First-principles data

trigonal CaGa4N4 in #164; r²SCANh; volume: 12.4 Å³ per atom
TiMnCuBe3 in R3m, double counting: fixed, kelvin: 600; PBEsol+DMFT at 600 K with a fixed double counting, paramagnetic; DMFT gap in the paramagnetic phase: 0.0 eV; DMFT quasiparticle mass enhancement m*/mb: 2.3; Sommerfeld coefficient γ per formula unit from DMFT: 20.9 mJ/(mol K²); largest long-lived local moment along one axis in paramagnetic DMFT: 1.6 μ_B; largest unscreened (instantaneous) local moment along one axis within DMFT: 2.49 μ_B
cubic Tl3TaS4 in #217, element: Tl; PBEsol, harmonic; lowest zone-centre optic phonon wavenumber calculated with PBEsol (negative when imaginary): 28 cm-1; highest Γ-point phonon frequency without LO-TO splitting (PBEsol): 421 cm-1; lowest phonon frequency at cell-doubling q-points (PBEsol, negative if imaginary): -8 cm-1; PBEsol minimum phonon frequency ω_min (negative if imaginary, otherwise set to 0): -8 cm-1; upper edge of the PBEsol phonon spectrum: 423 cm-1
rhombohedral CsLi2Sn2Ge2 in #166; DFT (r2SCAN); formation energy per atom: -0.22 eV per atom